- sodalite-type Ca4Al6O13, substitutional indium impurity at the calcium site, 1/8 substitution: HSE06 (remark: doubtful: it includes the strain energy of another functional's geometry) substitutional energy 4.7 eV
- triclinic Al1 As2 In2 Sb1 (space group No. 1), neutral vacant arsenic site (site 3 of 4), 24-atom cell, chemical potentials of the pure elements: LDA (remark: doubtful: it includes the strain energy of another functional's geometry) formation energy 2.3 eV
- TiCo2Pt (space group P4/mmm), neutral Pt vacancy, 32-atom cell, from the pure elements: PBEsol (remark: doubtful: the cells may be in different spin or electronic states, so their differences needn't come from the stated change) formation energy 3.7 eV
- ZrRuSb (space group F-43m), Pb substituting for Sb, 25% Pb: PBEsol+DMFT largest paramagnetic-state d-shell local moment at long times 0.154 μB, maximum instantaneous local moment of a d shell 1.454 μB
- monoclinic Ca1 K2 O4 Sn1 (space group No. 10), neutral calcium-on-tin antisite, supercell size: 32 atoms: TASK net spin magnetic moment per cell 2 μB, maximum local spin moment 0.375 μB
- Sc6NbO12 (space group R-3): WC average DOS within approximately ±0.4 eV of the Fermi level 0.581 states/eV per atom
- triclinic Al1 B6 Nb7 (space group No. 2), near configuration: HSE06 (remark: doubtful: it includes the strain energy of another functional's geometry) energy change ΔE on forming the pair from isolated defects -0.133 eV
- monoclinic As1 S2 Sb2 (space group No. 12): SCAN+rVV10 calculated bandgap energy 0.3 eV
- trigonal Al1 In2 N4 Sc1 (space group No. 156), neutral vacant aluminum site, supercell size: 32 atoms: r2SCAN calculated largest gap near EF 0.620 eV, calculated highest occupied to lowest unoccupied eigenvalue gap 0.078 eV
- PdNiCuIn2 (space group P3m1): mBEEF (remark: doubtful: it includes the strain energy of another functional's geometry) formation energy from the elements -0.2 eV per atom
- L12 Fe3Ni (space group Pm-3m): PBEsol K0 161 GPa
- monoclinic Ga1 In1 Te3 (space group No. 14), substitutional tin impurity at the gallium site, 1/8 substitution: HSE06 (remark: doubtful) calculated largest gap near EF 0.747 eV
- trigonal Ag1 Sc3 Zn8 (space group No. 156): r2SCAN ρ 6.589 g/cm³, nearest-neighbor distance averaged over all atoms 2.685 Å, cell length a 5.144 Å, lattice constant c 8.423 Å, mean interatomic distance between scandium and its 16 nearest neighbouring atoms 3.050 Å, mean interatomic distance between silver and its 16 nearest neighbouring atoms 3.046 Å
- orthorhombic Ag4 Ga1 Sn3 Sr2 (space group No. 21), substitutional indium impurity at the tin site (4-fold site), 1/9 substitution: MACE-MPA-0 (machine-learned potential) substitutional energy 0.2 eV
- Pd6SnAs (space group C2/m): BLYP average DOS within approximately ±0.4 eV of the Fermi level 0.525 states/eV per atom
- hexagonal C1 N1 Nb2 (space group No. 187), neutral carbon-on-nitrogen antisite, supercell size: 32 atoms: LAK average DOS within approximately ±0.4 eV of the Fermi level 0.400 states/eV per atom
- monoclinic Ag2 Cu3 F8 (space group No. 12), (1 1 0) surface plane, slab thickness = 5.1 Å: r2SCAN net magnetization 0.2 μB/atom
- orthorhombic Co2 Cu1 F8 Sr1 (space group No. 65): HSE06 net magnetization 0.6 μB/atom
- orthorhombic Au1 Ba2 Se1 (space group No. 59): LDA (remark: doubtful: it includes the strain energy of another functional's geometry) formation energy from the elements -1.3 eV per atom
- Mg14CoGe13O42 (space group R3): r2SCAN maximum local spin moment 3.228 μB
- D024 TiPd3 (space group No. 194): r2SCAN+SOC average DOS within approximately ±0.4 eV of the Fermi level 0.449 states/eV per atom
- orthorhombic Cs1 O1 (space group No. 64), (1 1 0) surface plane, slab thickness = 13.3 Å: r2SCAN+D4 electron affinity χ 0.5 eV
- tetragonal Al1 Fe5 Si4 (space group No. 123), (1 1 0) surface plane, slab thickness = 7.8 Å: HSE12s (remark: doubtful: it includes the strain energy of another functional's geometry) E_surf 2.6 J/m²
- tetragonal Mo2 Ni1 Rh1 (space group No. 139): r2SCAN+rVV10 average DOS within approximately ±0.2 eV of the Fermi level 0.891 states/eV per atom, average band velocity magnitude at EF 3.663 10⁵ m/s